Simulation summary

We ran LDA on r2SCAN geometries on the antiphase boundary on (110) in ZnSe (F-43m) (after sliding sideways from the ideal structure) (remark: not checked against measurements) and found that its fault energy is 1817 mJ/m². We ran LDA on r2SCAN geometries on the (0001) intrinsic stacking fault with ...ABABCACA... stacking in hexagonal CSi (P6₃mc) and found that its fault energy is -35.4 mJ/m². When the complex stacking fault on (111) in Ni3Ga (Pm-3m) (with a shift of 1/6[11-2], after sliding sideways from the ideal structure) is calculated with RPBE on r2SCAN geometries (remark: the same calculation in r2SCAN missed its lab check), the fault energy is 126 mJ/m². We ran r2SCAN on the I1-type BSF on (0001) in hexagonal InN (P6₃mc) (3% tensile strain normal to the plane, including the work done against the constant normal stress) (remark: not checked against measurements) and found that its fault energy is 30.7 mJ/m². We ran LDA on r2SCAN geometries on the intrinsic stacking fault on (111) in InAs (F-43m) (under 3% tensile strain along the plane's normal, counting the work against that constant stress) (remark: not checked against measurements) and found that its fault energy is 30.6 mJ/m². When the three-layer (111) twin lamella in cubic BN (F-43m) (both interfaces combined) is calculated with LDA on r2SCAN geometries (remark: not checked against measurements), the fault energy is 167 mJ/m². When the I2 stacking fault on (0001) in GaN (P63mc) (with 10×10²⁰ free electrons per cm³) is calculated with LDA on r2SCAN geometries (remark: not checked against measurements), the fault energy is 24.3 mJ/m². We ran RPBE on r2SCAN geometries on the intrinsic stacking fault (ISF) on (111) in cubic Pt (Fm-3m) and found that its fault energy is 280 mJ/m². When the intrinsic stacking fault on (111) in Pd (Fm-3m) (under 3% tensile strain along the plane's normal, counting the work against that constant stress) is calculated with r2SCAN (remark: not checked against measurements), the fault energy is 124 mJ/m². When the (0001) I3 (T2) stacking fault in hexagonal AsGa (P6₃mc) is calculated with PBEsol on r2SCAN geometries (remark: not checked against measurements), the fault energy is -54.4 mJ/m². We ran LDA on r2SCAN geometries on the intrinsic stacking fault on (111) in BAs (F-43m) and found that its fault energy is 30.4 mJ/m². When the (112) APB in cubic GaRu (Pm-3m) (displacement vector 1/2[11-1], after lateral displacement from the ideal structure) is calculated with RPBE on r2SCAN geometries (remark: the same calculation in r2SCAN missed its lab check), the fault energy is 501 mJ/m². We ran LDA on r2SCAN geometries on the coherent twin interface on the (111) plane in cubic Ge (Fd-3m) (2×10²⁰ e⁻/cm³ in the conduction band) (remark: not checked against measurements) and found that its fault energy is 31.9 mJ/m². When the coherent twin interface on the (10-11) plane in hexagonal Be (P6₃/mmc) is calculated with PBEsol on r2SCAN geometries (remark: not checked against measurements), the fault energy is 450 mJ/m². We ran r2SCAN on the intrinsic SF on (111) in a disordered face-centred cubic Cu₀.₉₁₇In₀.₀₈₃ alloy (no segregation) (remark: this method missed its lab check) and found that its fault energy is 7.9 mJ/m². We ran LDA on r2SCAN geometries on the coherent twin interface on the (111) plane in cubic Cu (Fm-3m) (3% tensile strain normal to the plane, including the work done against the constant normal stress) (remark: not checked against measurements) and found that its fault energy is 19.3 mJ/m².